According to r2SCAN+rVV10 with HSE06 band edges, a cubic scandium monoselenide (100)/stannite silver zinc tin sulfide (001) stack (remark: this method failed a lab check: a barrier's change between two metals on one substrate) has a φBn of 0.532 eV and a φBp of 0.793 eV.

According to r2SCAN+rVV10 with HSE06 band edges, an orthorhombic chromium monoboride (010)/monoclinic lead sesquioxide (101̄) stack (remark: this method failed a lab check: a barrier's change between two metals on one substrate) has a φBn of 0.164 eV and a φBp of 1.82 eV.

At the r2SCAN+rVV10 with HSE06 band edges level, a cubic TmAu(111)/cubic copper(I) iodide (111)A stack, coincidence cell 2 (remark: this method failed a lab check: a barrier's change between two metals on one substrate; 4f levels left out) shows a φBn of 1.17 eV and a φBp of 1.38 eV.

At the r2SCAN+rVV10 with HSE06 band edges level, an α-Ta(110)/hexagonal indium nitride (0001)A stack, coincidence cell 2 (remark: this method failed a lab check: a barrier's change between two metals on one substrate) shows a φBn of -0.363 eV and a φBp of 1.05 eV.

According to r2SCAN with hybrid band edges, amorphous La0.7P0.3O1.8 on 4H-SiC (remark: a learned potential made the glass; this method failed a lab check: barrier for electrons) has a conduction-edge offset (insulator relative to the semiconductor) of 1.54 eV.

At the r2SCAN with HSE06 band edges level, the indium–indium phosphide (110) interface (remark: this method failed a lab check: a barrier's change between two contacts on one III–V crystal; this method failed a lab check: a barrier's change between two nitrides or other such compounds on Si or Ge) shows a φBn of 0.452 eV and a φBp of 0.884 eV. When In on InP is measured, the Schottky barrier for electrons is 0.3 eV (n-type, approximate typical value).

At the r2SCAN+rVV10 with HSE06 band edges level, a cubic ZrIr₃(100)/rock-salt magnesium oxide (100) stack (remark: this method failed a lab check: a barrier's change between two metals on one substrate) shows a φBn of 3.56 eV and a φBp of 3.13 eV.

At the r2SCAN+rVV10 with HSE06 band edges level, Fd-3m YPt2(110) on F-43m BN(110) (remark: this method failed a lab check: a barrier's change between two metals on one substrate) shows a φBn of 2.67 eV and a φBp of 3.12 eV.

At the r2SCAN+rVV10 with HSE06 band edges level, a hexagonal Ta₅N₆(0001)/trigonal lanthanum oxide (0001) stack (remark: this method failed a lab check: a barrier's change between two metals on one substrate) shows a φBn of 1.07 eV and a φBp of 4.21 eV.

According to r2SCAN+rVV10 with HSE06 band edges, P41212 Ti5Si4(001) on Pnma Na2S5(001) (remark: this method failed a lab check: a barrier's change between two metals on one substrate) has a φBn of 1.49 eV and a φBp of 1.29 eV.

At the r2SCAN+rVV10 with HSE06 band edges level, Nb(110) on YF3(010) (β-YF3 structure) shows a φBn of 3.30 eV.

According to r2SCAN+rVV10 with HSE06 band edges, Im-3m Nb(110) on I41/a ZrGeO4(001) (remark: this method failed a lab check: a barrier's change between two metals on one substrate) has a φBn of 1.27 eV and a φBp of 4.56 eV.